monoclinic zirconium oxide, Cl on the O site (Cl<sub>O</sub>), charge +2, spin 1/2, on the O site with 3 Zr at a mean 2.09 Å, about C1 symmetry, nucleus: Zr with 6 O at 2.02 to 2.33 Å and 1 Cl at 2.45 Å, 2.33 Å from the atom with the most spin; PBEsol on HSE06 geometries (remark: this charge is never the stable one; the isotropic part is numerically unsure by about 3 MHz; the isotropic part lacks core polarization); isotropic component of the ⁹¹Zr hyperfine tensor: 5.18 MHz